DFT results

1. TiNbAlC [#187]: PET-MAD-S 1.6 (machine-learned potential) shear modulus (Hill average) 120.2 GPa, Young's modulus (Hill average) 286.9 GPa, elastic constant C11 312.9 GPa, elastic constant C12 66.16 GPa, elastic constant C13 96.07 GPa, elastic constant C33 261.0 GPa
2. Ti3Mo4 [#12]: PET-OMAD-S (machine-learned potential) shear modulus (Hill average) 50.11 GPa, Young's modulus (Hill average) 137.1 GPa, Poisson's ratio (Hill average) 0.368, longitudinal speed of sound in a polycrystal 5.436 km/s, transverse speed of sound in a polycrystal 2.486 km/s, elastic Debye temperature 335.0 K